Calculated properties

r²SCAN predicts that Au4InSi (#2) has an intraband plasma frequency of 4.64 eV, an RMS Fermi velocity of 7.82 ×10⁵ m/s, a λ × ρ0 of 19.2 ×10⁻¹⁶ Ω m², a ħω_p,min of 3.84 eV, a highest plasma frequency ωp in any direction of 5.22 eV and a best-axis ρλ of 15.6 ×10⁻¹⁶ Ω m². r²SCAN gives SrLa3Au4 (#123) an intraband plasma frequency of 4.73 eV, an RMS Fermi velocity of 5.36 ×10⁵ m/s, a λ × ρ0 of 12.6 ×10⁻¹⁶ Ω m², a ħω_p,min of 4.70 eV, a highest plasma frequency ωp in any direction of 4.78 eV and a best-axis ρλ of 12.2 ×10⁻¹⁶ Ω m². r²SCAN gives Mg8Ag2Al (#44) an intraband plasma frequency of 5.43 eV, an RMS Fermi velocity of 8.72 ×10⁵ m/s, a λ × ρ0 of 15.4 ×10⁻¹⁶ Ω m², a ħω_p,min of 4.84 eV, a highest plasma frequency ωp in any direction of 6.07 eV and a best-axis ρλ of 12.8 ×10⁻¹⁶ Ω m². r²SCAN predicts that ordered Sc3SiTe0.5Se1.5 (#12) has an intraband plasma frequency of 3.34 eV, an RMS Fermi velocity of 5.35 ×10⁵ m/s, a λ × ρ0 of 24.2 ×10⁻¹⁶ Ω m², a ħω_p,min of 2.64 eV, a highest plasma frequency ωp in any direction of 3.77 eV and a best-axis ρλ of 19.0 ×10⁻¹⁶ Ω m². r²SCAN gives Mg6PdIn2 (#189) an intraband plasma frequency of 5.48 eV, an RMS Fermi velocity of 8.20 ×10⁵ m/s, a λ × ρ0 of 14.7 ×10⁻¹⁶ Ω m², a ħω_p,min of 5.26 eV, a highest plasma frequency ωp in any direction of 5.89 eV and a best-axis ρλ of 13.9 ×10⁻¹⁶ Ω m². r²SCAN+rVV10 predicts that CuZnTe2 (#122) has an intraband plasma frequency of 3.99 eV, an RMS Fermi velocity of 5.00 ×10⁵ m/s, a λ × ρ0 of 17.0 ×10⁻¹⁶ Ω m², a ħω_p,min of 3.83 eV, a highest plasma frequency ωp in any direction of 4.31 eV and a best-axis ρλ of 15.7 ×10⁻¹⁶ Ω m². r²SCAN predicts that Y2Nb3Ge4 (#14) has an intraband plasma frequency of 2.40 eV, an RMS Fermi velocity of 2.99 ×10⁵ m/s, a λ × ρ0 of 26.8 ×10⁻¹⁶ Ω m², a ħω_p,min of 2.23 eV, a highest plasma frequency ωp in any direction of 2.61 eV and a best-axis ρλ of 22.5 ×10⁻¹⁶ Ω m². r²SCAN predicts that V6MnFe5 (#71) has an intraband plasma frequency of 4.29 eV, an RMS Fermi velocity of 3.74 ×10⁵ m/s, a λ × ρ0 of 10.6 ×10⁻¹⁶ Ω m², a ħω_p,min of 4.19 eV, a highest plasma frequency ωp in any direction of 4.43 eV and a best-axis ρλ of 10.0 ×10⁻¹⁶ Ω m².